{"formula": "an isolated pair of neutral Sb atoms", "case": "lowest electronic state found, relative to the separate atoms", "xc": "scalar-relativistic MP2", "remark": "not checked against measurements", "interaction energy at a separation of 0.9 Å [eV]": 479.3, "interaction energy at a separation of 1 Å [eV]": 303.3, "interaction energy at a separation of 1.1 Å [eV]": 193.1, "interaction energy at a separation of 1.2 Å [eV]": 124.5, "interaction energy at a separation of 1.3 Å [eV]": 81.36, "interaction energy at a separation of 1.4 Å [eV]": 53.58}
{"formula": "amorphous SiO2 with 4.1 OH per nm²", "case": "reaction C4H12NOSi* + H* → C4H13NOSi at a full inhibitor layer of bis(dimethylamino)dimethylsilane (bound by SiMe2(NMe2)2 + H* → SiC4H12N* + C2H7N; 2.1 per nm²), 1.45 nm² cell", "xc": "optB88-vdW//r2SCAN+rVV10", "remark": "r2SCAN+rVV10 missed its lab check on layers' densities and losses; a lower path may exist; one patch of a glass that a learned potential made; the products lie above the transition state; the slab has a lower form", "energy barrier to reaction [eV]": 1.60}
{"formula": "elementary step CH2C(O)CHC(CH2)O* + * → CH2CCHC(CH2)O* + O* on Mo(111)", "xc": "harmonic transition-state theory on RPBE//rev-vdW-DF2", "base-10 logarithm of the forward reaction rate constant in s⁻¹ at 200 °C": 6.0, "base-10 logarithm of the forward reaction rate constant in s⁻¹ at 300 °C": 7.3, "base-10 logarithm of the forward reaction rate constant in s⁻¹ at 400 °C": 8.2, "log10 of the reverse rate constant in s⁻¹ at 300 °C, per site at unit coverages": 1.4}
{"formula": "α-aluminium oxide", "sg": "R-3c", "case": "Ce-for-Al substitution (Ce_Al), with chemical potentials relative to the elements of 0 eV for Ce and 0 eV for Al", "xc": "r2SCAN with HSE06 band edges", "remark": "not checked against measurements", "defect formation energy at the valence band maximum (q = +1) [eV]": -1.08, "defect formation energy at the valence band maximum (q = 0) [eV]": 3.15, "defect formation energy at the valence band maximum (q = -1) [eV]": 11.62, "formation energy (EF = Eg/2) [eV]": 2.97}
{"formula": "(La, Sc) co-substituted perovskite CaTiO3 (2 La on Ca sites and 2 Sc on Ti sites per 8 formula units)", "case": "one quasi-random cell, stress-free, space group P1, pseudocubic axes a ≤ b ≤ c, single domain at 0 K and fixed strain", "xc": "r2SCAN+rVV10 with PBEsol's Born charges and ε∞", "remark": "this method missed its lab check; the perovskite cell's tilts and polarity may come from its cation order; functionals disagree on how polar it is; seems to include a switch that may be irreversible; the cell is polar, so this may be a frozen ferroelectric's response; r2SCAN+rVV10 overestimates undoped CaTiO3's permittivity", "a-axis large-signal dielectric constant κ for a ±1 MV/cm field swing": 176, "electric-field-induced polarisation at 1 MV/cm along the stiffer of the ±a directions [μC/cm2]": 10.11, "energy storage density at 1 MV/cm along the a axis, in the stiffer sense [J/cm³]": 4.01, "change in a-axis polarization from 0 to 1 MV/cm for the field polarity with the larger response [μC/cm2]": 20.80, "dielectric energy density under 1 MV/cm applied in the more polarizable sense along a [J/cm³]": 4.10}
{"formula": "low-density a-InGaZnO4 (ρ = 5.24 g/cm³)", "case": "O atom (neighbours Ga at 1.83 Å (which has 4 O), Zn at 1.90 Å (3 O), In at 2.08 Å (6 O); 2.93 Å from the defect) at an O vacancy (charge 0; the missing O was bonded to 2 Ga and 2 Zn; nearest metals Ga at 1.5 Å, Ga at 1.6 Å, Zn at 2.5 Å, Zn at 3.3 Å and Zn at 3.6 Å)", "xc": "LAK ΔSCF on r2SCAN geometries", "remark": "not checked against measurements; a learned potential made the glass", "O 1s core-level shift (CLS) from the mean O binding energy in the pristine film [eV]": -0.60}
{"formula": "single Rh adatom at an Zn-substituted B-type step of Rh(111), with every second edge atom replaced by Zn", "xc": "DFT-PBEsol", "remark": "the same calculation in r2SCAN+rVV10 missed its lab check on metal adatoms; the added element's arrangement is assumed; one such structure, met by chance", "adsorption energy vs. the gas-phase atom in the incorporated or restructured geometry [eV]": -6.480}
{"formula": "(0001) surface of β-Si3N4 with 6.0 OH and 6.0 NH groups per square nanometre", "case": "reaction O-H* + MoCl5 → O-MoCl4* + HCl, 1.50 nm² cell", "xc": "r2SCAN+rVV10", "remark": "this method missed its lab check on barriers; a higher saddle may lie on the way; includes a surface proton's move; the slab has a lower form", "activation barrier from the adsorbed state [eV]": 1.68}
{"formula": "the reaction NCCN* → 2 CN* on Ru(0001)", "xc": "harmonic transition-state theory on rev-vdW-DF2", "remark": "this method missed its lab check on barriers", "base-10 logarithm of the forward reaction rate constant in s⁻¹ at 200 °C": 8.3, "base-10 logarithm of the forward reaction rate constant in s⁻¹ at 300 °C": 9.1, "base-10 logarithm of the forward reaction rate constant in s⁻¹ at 400 °C": 9.6, "log10 of the reverse rate constant in s⁻¹ at 300 °C, per site at unit coverages": -1.4}
{"formula": "Bi5MgLa3", "sg": "P6_3/mcm", "case": "r2SCAN structure", "xc": "PBEsol + Boltzmann transport with a constant relaxation time", "remark": "the same calculation in r2SCAN missed its lab check on Hall coefficients for a constant mean free path; without dispersion, so weakly bound layers or chains may lie too far apart; a component's sign depends on the scattering that is assumed", "295 K ordinary Hall coeff. (low field, B along a, − for electrons, + for holes) [×10⁻¹⁰ m³/C]": 1.57, "ordinary Hall coefficient R0 in the low-field limit (T = 295 K, H ∥ c, negative for electrons) [×10⁻¹⁰ m³/C]": 29.6, "low-field ordinary Hall constant at 295 K, averaged over field directions (positive if hole-like) [×10⁻¹⁰ m³/C]": 10.9}
{"formula": "ferroelectric orthorhombic hafnium dioxide", "case": "Ta-for-Hf substitution (Ta_Hf)", "xc": "r2SCAN with HSE06 band edges", "remark": "such peaks were too low in GaN; this method missed its lab check on levels", "PL band maximum ħω_max for radiative capture of a VBM hole in charge state 0 [eV]": 3.71}
{"formula": "a Si dangling bond (backed by three C) near the interface of SiO2 on the polar faces of 4H-SiC", "case": "0.8 Å into the 4H-SiC from interface 1, the Si face, (0001), of 4H-SiC against SiO2, total charge 0, reaction: Si-H → bare Si + H in a nearby bond", "xc": "HISS", "remark": "one path at one site in one model; the bonds that change differ from those named; an end point may not be fully relaxed; the reactants have a lower arrangement; the same calculation in HSE06 missed its lab check", "energy of the initial state relative to the neutral passivated site alone [eV]": 0.07}
{"formula": "removal of one neutral CH2 fragment from the free CF3CH2⁻ ion to leave CF3⁻", "case": "parent molecule: 2,2,2-trifluoroethyl radical", "xc": "ωB97M-V//ωB97X-D3(BJ)", "remark": "not checked against measurements", "ΔE_diss(0 K) [eV]": 4.29}
{"formula": "amorphous In-Ga-Zn oxide (In:Ga:Zn = 10:1:1)", "case": "In atom (with a share of the trapped electrons; neighbours O at 2.13, 2.14, 2.35 and 2.55 Å; nearest metal In at 2.91 Å; 5.1 Å from the defect) at an O vacancy holding one H (charge -1; as H on metal; the missing O was bonded to 4 In; nearest metals In at 2.2 Å, In at 2.2 Å, In at 2.2 Å, In at 2.3 Å and In at 3.6 Å)", "xc": "HSE06 on r2SCAN geometries", "remark": "such values missed their lab check, which had only other elements; a learned potential made the glass; it may ionize in a larger cell; metals trap two of the electrons, and in HSE06 such forms are almost never as stable as charge +1", "C_Q(¹¹⁵In) [MHz]": 379, "EFG tensor asymmetry": 0.85}
{"formula": "B4 zinc monoxide", "case": "vacancy–Si complex (V_Zn–Si_Zn), in its lowest form at each charge", "xc": "DD-r2SCAN", "remark": "not checked against measurements", "relaxation volume ΔV_rel of the 0 charge state [Å3]": -3.0, "strain derivative of the formation energy in charge state 0 under tensile biaxial strain in the (001) plane [meV/%]": -1, "rate of change of the formation energy with uniaxial-stress tensile strain along [100], q = 0, lowest value over orientations [meV/%]": -18, "strain derivative of the defect formation energy for uniaxial stress along [100] (tensile strain positive), charge state 0, maximum over defect orientations [meV/%]": 15}
{"formula": "elemental silicon (Si)", "sg": "Fd-3m", "case": "C_Si at the 90° Shockley partial, Burgers vector 1/6⟨112⟩, line along ⟨110⟩, glide plane (111), core structure: glide set, with the double-period reconstruction, one defect per 15.4 Å of line", "xc": "HSE06 on r2SCAN geometries", "remark": "not checked against measurements", "lowest-formation-energy charge state in the dislocation core, EF at midgap [e]": 0.00, "thermodynamically stable defect charge state in bulk, midgap Fermi level [e]": 0.00}